Calculated properties

## ordered Cs₂PbSn₀.₅Ge₀.₅I₆ (space group Pm, monoclinic)
MS2 results
remark: doubtful: it includes the strain energy of another functional's geometry
energy of mixing from Cs2PbSnI6 and Cs2PbGeI6 in the Pmc21 structure: 0.540 meV/atom